{"formula": "Hg(IO3)2", "sg": "P21", "xc": "r²SCAN and r²SCAN+rVV10", "remark": "signs depend on the cell's orientation", "electro-optic tensor element r41 [pm/V]": 1.14, "electro-optic tensor element r63 [pm/V]": -0.47}
{"formula": "BaAg2SiS4", "sg": "I222", "xc": "DFT-r2SCAN", "remark": "signs depend on the cell's orientation", "electro-optic tensor element r52 [pm/V]": 3.29, "electro-optic tensor element r41 [pm/V]": 2.83, "electro-optic tensor element r63 [pm/V]": 2.15}
{"formula": "WOCl₄", "sg": "I4, #79", "xc": "r²SCAN and r²SCAN+rVV10", "remark": "signs depend on the cell's orientation", "electro-optic tensor element r33 [pm/V]": 10.8, "electro-optic tensor element r13 [pm/V]": 2.64, "electro-optic tensor element r51 [pm/V]": 2.29, "electro-optic tensor element r41 [pm/V]": 0.31}
{"formula": "KNa2CuO2", "sg": "I4mm", "xc": "DFT-r2SCAN", "remark": "signs depend on the cell's orientation", "electro-optic tensor element r33 [pm/V]": -1.37, "electro-optic tensor element r51 [pm/V]": 0.34, "electro-optic tensor element r13 [pm/V]": -0.16}
{"formula": "AgP₃Se₆", "sg": "C2, #5", "xc": "r²SCAN and r²SCAN+rVV10", "remark": "signs depend on the cell's orientation", "electro-optic tensor element r22 [pm/V]": -21.4, "electro-optic tensor element r41 [pm/V]": -18.8, "electro-optic tensor element r61 [pm/V]": -10.5, "electro-optic tensor element r52 [pm/V]": -2.43, "electro-optic tensor element r43 [pm/V]": 1.59, "electro-optic tensor element r32 [pm/V]": 1.03}
{"formula": "RbVO2(SO4)", "sg": "P212121", "xc": "DFT-r2SCAN", "remark": "signs depend on the cell's orientation", "electro-optic tensor element r63 [pm/V]": -0.52, "electro-optic tensor element r41 [pm/V]": -0.47, "electro-optic tensor element r52 [pm/V]": -0.13}
{"formula": "half-Heusler HfCoBi", "sg": "F4̄3m, #216", "xc": "DFT-r2SCAN", "remark": "signs depend on the cell's orientation", "electro-optic tensor element r41 [pm/V]": 0.44}
{"formula": "WN₂", "sg": "P6₄22, #181", "xc": "DFT-r2SCAN", "remark": "signs depend on the cell's orientation", "electro-optic tensor element r41 [pm/V]": -0.60}
{"formula": "AgAlSeS", "sg": "Cc", "xc": "DFT-r2SCAN", "remark": "signs depend on the cell's orientation", "electro-optic tensor element r62 [pm/V]": 0.09, "electro-optic tensor element r33 [pm/V]": 0.08, "electro-optic tensor element r11 [pm/V]": 0.06, "electro-optic tensor element r21 [pm/V]": -0.05}
{"formula": "ZnIn₂Te₄", "sg": "I4̄2m, #121", "xc": "r²SCAN and r²SCAN+rVV10", "remark": "signs depend on the cell's orientation", "electro-optic tensor element r41 [pm/V]": 5.97, "electro-optic tensor element r63 [pm/V]": 4.78}
{"formula": "Mg₄SiS₆", "sg": "Cc, #9", "xc": "DFT-r2SCAN", "remark": "signs depend on the cell's orientation", "electro-optic tensor element r51 [pm/V]": -0.20, "electro-optic tensor element r42 [pm/V]": 0.12, "electro-optic tensor element r11 [pm/V]": -0.05, "electro-optic tensor element r62 [pm/V]": -0.02}
{"formula": "Bi₇O₅F₁₁", "sg": "C2, #5", "xc": "DFT-r2SCAN", "remark": "signs depend on the cell's orientation", "electro-optic tensor element r22 [pm/V]": 0.24, "electro-optic tensor element r41 [pm/V]": -0.02}